DFT results

Pu2C3-type dilanthanum tricarbide, +1.6% isotropic strain within the (001) plane
functional: PBE
density of states within about 0.4 eV of the Fermi level: 0.671 states/eV per atom
energy relative to the unstrained cell: 4.779 meV/atom
mean in-plane stress, positive in tension: 2.756 GPa

WNb3S8 in P-6m2
functional: LDA
remark: doubtful
density of states within about 0.4 eV of the Fermi level: 0.519 states/eV per atom